DFT results

Q: What does PBEsol give for Sr2Ca2AsPBr2 (space group I4/mmm)?
A: The highest zone-centre vibration of the computed cell is 237.5 cm⁻¹ and the energy of mixing from SrCaAsBr and SrCaPBr in the P4/mmm structure is -0.125 meV/atom.

Task: estimate the PBEsol result for NaLi3F4 (space group Pm-3m).
Answer: highest zone-centre vibration of the computed cell 467.6 cm⁻¹ and energy of mixing from LiF and NaF in the Fm-3m structure 71.34 meV/atom

Q: What does PBE give for CsRb4Ca2As3 (space group I4/mmm)?
A: The highest zone-centre vibration of the computed cell is 180.5 cm⁻¹ and the energy of mixing from Rb5Ca2As3 and Cs5Ca2As3 in the I4/mmm structure is 2.337 meV/atom.

Q: What does PBE give for AlInN2 (space group Cm)?
A: The highest zone-centre vibration of the computed cell is 701.2 cm⁻¹.